DFT results

At the PBEsol level, Au4Si [I-42m] shows a mean atomic volume of 17.5 Å³/atom.
At the PET-OMat-S (machine-learned potential) level, W3Mo2N5 [Cm] (-1% biaxial strain in the (001) plane) shows a mean atomic volume of 10.2 Å³/atom.